Simulation summary

Within r²SCAN, La3NiAlS7 (P6_3) is found to have a B/G of 2.09, a compressional wave velocity of 4.66 km s⁻¹, a sound velocity vT (shear mode) of 2.52 km s⁻¹, a Debye-averaged speed of sound of 2.81 km s⁻¹, a Debye temperature of 296 K and a lower limit of lattice thermal conductivity of 0.67 W/m·K.
Within r2SCAN+rVV10, Cs2Dy2Se3S (P3m1) is found to have a Vzz at the S nucleus of -0.75 ×10²¹ V/m², a quadrupole asymmetry parameter for sulfur of 0.00, an unsigned quadrupole coupling constant (QCC) of S of 1.25 MHz and a highest nuclear quadrupole resonance frequency of sulfur of 0.626 MHz.
YAsO3 (P2_1/m) was studied in r²SCAN (remark: elastically unstable), where its stiffness matrix element C44 equals -27.9 GPa, its stiffness matrix element C55 equals 66.5 GPa, its stiffness matrix element C66 equals 34.3 GPa, its stiffness matrix element C15 equals 3.6 GPa, its stiffness matrix element C25 equals 5.2 GPa and its stiffness matrix element C35 equals 16.8 GPa.
MoNiRh (Imm2) was studied in r²SCAN (remark: metallic, and in good metals electrons carry most of the heat), where its B/G equals 2.32, its compressional wave velocity equals 6.31 km s⁻¹, its sound velocity vT (shear mode) equals 3.30 km s⁻¹, its Debye-averaged speed of sound equals 3.69 km s⁻¹, its Debye temperature equals 465 K and its lower limit of lattice thermal conductivity equals 1.3 W/m·K.
Within r2SCAN+rVV10, LaNI (C2/m) is found to have an energy above the ground-state hull of 36 meV/atom, an E_coh of 5.07 eV atom⁻¹, a density of 5.85 g/cm³ and a ΔHf (incl. SOC) of -1.573 eV atom⁻¹.
SrCaSn (P4/nmm) was studied in HSE06, where its calculated Eg (direct) equals 0.98 eV, its calculated fundamental gap including spin–orbit effects equals 0.49 eV and its calculated lowest direct energy gap with spin–orbit effects equals 0.86 eV.
Within r²SCAN, HfTi2NiIr2Al3 (Amm2) is found to have a bulk modulus of 180 GPa.
Within r²SCAN, Y2PtAu3Al4 (P-4m2) is found to have a Re(ε) at 633 nm of -6.3 and an imaginary part of the dielectric function at 633 nm of 12.
Within r²SCAN, CrCoRh4Ga2 (P4/mmm) is found to have a stiffness matrix element C11 of 364 GPa, a stiffness matrix element C12 of 106 GPa, a stiffness matrix element C13 of 176 GPa, a stiffness matrix element C33 of 294 GPa, a stiffness matrix element C44 of 129 GPa and a stiffness matrix element C66 of 67.5 GPa.
Within r²SCAN, Y4MgIn3 (I4/mmm) is found to have a mean Bader effective charge QB of Y of 1.33 e, a mean Bader effective charge QB of Mg of 0.07 e and a mean Bader effective charge QB of In of -1.80 e.
Within r²SCAN, ScTa3C4 (Cmmm) is found to have a ρλ figure of merit along the worst transport axis of 13.4 ×10⁻¹⁶ Ω m².
Within r²SCAN, Nb3CrMn2 (P4/mmm) is found to have a stiffness matrix element C11 of 412 GPa, a stiffness matrix element C12 of 120 GPa, a stiffness matrix element C13 of 116 GPa, a stiffness matrix element C33 of 392 GPa, a stiffness matrix element C44 of 71.0 GPa and a stiffness matrix element C66 of 71.7 GPa.
CrHfTiO6 (P4_2nm) was studied in r2SCAN + SOC, where its m_orb(Cr) for M ∥ c equals -0.033 μ_B and its Cr orbital moment for magnetization along the a axis equals -0.035 μ_B.
BaMg6Zn6 (Immm) was studied in r²SCAN, where its spectral width of the hyperbolic regime equals 0.00 eV and its average interband ε₂ between 800 and 2500 nm equals 70.
Rb2Mg3NpF12 (R-3m) was studied in r²SCAN, where its calculated band gap equals 1.45 eV.
Within r²SCAN, Mg2Rh3Ir3B4 (Pm) is found to have a number of 4d electrons per rhodium atom in filled states of 8.3, a centre of gravity of the occupied Rh 4d states with respect to the Fermi energy of -3.33 eV, a number of 5d electrons per iridium atom in filled states of 8.0, a centre of gravity of the occupied Ir 5d states with respect to the Fermi energy of -3.62 eV, a number of 2p electrons per boron atom in filled states of 2.5 and a centre of gravity of the occupied B 2p states with respect to the Fermi energy of -4.96 eV.
Within r²SCAN, HfNbCAs (P-3m1) is found to have a bulk modulus of 199 GPa.
Ag8Au2Zn (C2/m) was studied in r²SCAN, where its DOS at EF with SOC equals 0.25 per eV per atom.
Within r²SCAN, CaAu2Ge2 (I4/mmm) is found to have a number of 5d electrons per gold atom in filled states of 9.7, a centre of gravity of the occupied Au 5d states with respect to the Fermi energy of -5.14 eV, a number of 4s electrons per germanium atom in filled states of 1.6, a centre of gravity of the occupied Ge 4s states with respect to the Fermi energy of -9.01 eV, a number of 4p electrons per germanium atom in filled states of 3.3 and a centre of gravity of the occupied Ge 4p states with respect to the Fermi energy of -3.62 eV.
Within r²SCAN, the 119Sn nuclear gamma resonance (NGR) spectrum of Ruddlesden-Popper Ba2SnO4 (I4/mmm) is found to have a chemical isomer shift of tin relative to SnO2 or CaSnO3 of 0.20 mm/s, a Sn quadrupole splitting of 0.81 mm/s, a Vzz at the Sn nucleus of -9.76 ×10²¹ V/m² and a quadrupole asymmetry parameter for tin of 0.00.
LaHfB4 (P6/mmm) was studied in r²SCAN, where its Im ε_inter at ħω = 3 eV equals 13 and its Im ε_inter at ħω = 5 eV equals 9.0.
Within r²SCAN, Y2RhCuAl4 (Amm2) is found to have a stiffness matrix element C44 of 51.2 GPa, a stiffness matrix element C55 of 61.0 GPa and a stiffness matrix element C66 of 97.8 GPa.
Hf3Mo2Pd (Cmmm) was studied in r²SCAN, where its position of the reflectivity dip equals 450 nm and its reflectance R(λ_dip) equals 44 %.
Y3Mg3CuGaAl (P-6) was studied in r²SCAN, where its number of 4p electrons per gallium atom in filled states equals 2.9, its centre of gravity of the occupied Ga 4p states with respect to the Fermi energy equals -1.51 eV, its number of 3p electrons per aluminum atom in filled states equals 2.9 and its centre of gravity of the occupied Al 3p states with respect to the Fermi energy equals -1.49 eV.
Within r²SCAN, Ni7GeSb2 (I4/mmm) is found to have an Im ε_inter at ħω = 0.5 eV of 108, an Im ε_inter at ħω = 0.75 eV of 94, an Im ε_inter at ħω = 1 eV of 58, an Im ε_inter at ħω = 1.25 eV of 34, an Im ε_inter at ħω = 1.5 eV of 30 and an Im ε_inter at ħω = 2 eV of 16.
MgPd5 (C2/m) was studied in r²SCAN, where its Re(ε) at 633 nm equals -9.8 and its imaginary part of the dielectric function at 633 nm equals 18.
Within r2SCAN+rVV10, Ba2CdAsP (Cmc21) is found to have a mean Bader effective charge QB of Ba of 1.31 e, a mean Bader effective charge QB of Cd of 0.34 e, a mean Bader effective charge QB of As of -1.49 e and a mean Bader effective charge QB of P of -1.46 e.
Within r²SCAN, Ca3Ga2 (C2/c) is found to have a mean Bader effective charge QB of Ca of 1.27 e and a mean Bader effective charge QB of Ga of -1.90 e.
Na2Pb2MgO6 (C2/m) was studied in r²SCAN, where its average Bader volume per Na atom equals 8.5 Å³, its average Bader volume per Pb atom equals 14.1 Å³, its average Bader volume per Mg atom equals 4.9 Å³ and its average Bader volume per O atom equals 16.6 Å³.
Ca2Pt2Ga (C2/c) was studied in r²SCAN, where its Vzz at the Ca nucleus equals 2.99 ×10²¹ V/m², its quadrupole asymmetry parameter for calcium equals 0.91, its unsigned quadrupole coupling constant (QCC) of Ca equals 2.95 MHz, its highest nuclear quadrupole resonance frequency of calcium equals 0.576 MHz, its Vzz at the Ga nucleus equals -5.33 ×10²¹ V/m² and its quadrupole asymmetry parameter for gallium equals 0.31.
ScTi2InN (P4/mmm) was studied in r²SCAN, where its mean Bader effective charge QB of Sc equals 1.47 e, its mean Bader effective charge QB of Ti equals 1.16 e, its mean Bader effective charge QB of In equals -1.73 e and its mean Bader effective charge QB of N equals -2.05 e.
Within r²SCAN, Fe3Rh2Pt3 (Immm) is found to have a net spin moment of 1.53 μ_B/atom.